Simulation summary

Crystal; Case; Theory; Remark; Result
the reaction Al(iPr-amd)(C2H5)* → Al(C2H5)* + iPr-amd* on Al-terminated NiAl(100); iPr-amd: N,N'-diisopropylacetamidinate; optB88-vdW//rev-vdW-DF2; this method puts whole depositions too far uphill; surface reaction energy ΔE, each adsorbate in its own cell -0.40 eV
a-InZnO (In:Zn = 1:1); "O atom (bonded to 3 In and 1 Zn; 3.04 Å from the defect) at an O vacancy holding one H (charge +1; as H on metal; the missing O was bonded to 1 In and 3 Zn; nearest metals Zn at 2.0 Å, In at 2.2 Å, Zn at 2.3 Å, In at 3.0 Å and Zn at 3.1 Å)"; DFT (r2SCAN); "such values missed their lab check; a learned potential made the glass; includes a lasting rearrangement of the glass"; "¹⁷O quadrupole coupling C_Q (eQV_zz/h) 3.49 MHz; quadrupolar asymmetry parameter ηQ 0.28"